EAM (force field) predicts that intermetallic Pt5NiCu4 (space group P4/mmm, #123) has a K0 of 198 GPa.
PET-OMAD-S (machine-learned potential) predicts that Cd3Zn5S4Se4 (space group P3m1, #156) has a K0 of 62 GPa.
r²SCAN gives the lutetium scandium oxide Lu2ScO2 (space group I4/mmm, #139) a K0 of 59 GPa.
WC gives the strontium lithium arsenide SrLiAs (space group P63/mmc, #194) a K0 of 44 GPa.
GGA-PBEsol gives the strontium manganese fluoride SrMnF6 (space group P312, #149) a K0 of 37 GPa.
GGA-PBEsol predicts that Ca2SeF2 (space group P-3m1, #164) has a K0 of 65 GPa.
EAM (force field) gives intermetallic Ni3CuAl3 (space group R3m, #160) (remark: doubtful: it relaxed to a cell whose proportions differ from the given one's by over 8%) a K0 of 68 GPa.
PET-OMat-S (machine-learned potential) gives the tungsten titanium hafnium nitride W2Ti3Hf2N7 (space group R3m, #160) a K0 of 286 GPa.
GGA-PBEsol predicts that Al2GeS (space group I-42d, #122) has a K0 of 66 GPa.
HSE predicts that ThBi (space group Pm-3m) has a K0 of 81 GPa.
r²SCAN predicts that Pt5Co2Sn (space group I4/mmm) has a K0 of 211 GPa.
SevenNet-0 (machine-learned potential) predicts that Heusler FeCo2In (space group Fm-3m) has a K0 of 197 GPa.
GGA-PBEsol predicts that intermetallic Hf4MnPd3 (space group P4/mmm, #123) (at the lattice parameters of Ti4MnPd3) has a K0 of 300 GPa.
SevenNet-l3i5 (machine-learned potential) predicts that Ti6CSe2 (space group C2/m) has a K0 of 141 GPa.
PET-OMat-S (machine-learned potential) predicts that YReNi4 (space group F-43m) has a K0 of 155 GPa.
GGA-PBEsol gives CsRbPtCl4Br2 (space group I-4m2, #119) a K0 of 12 GPa.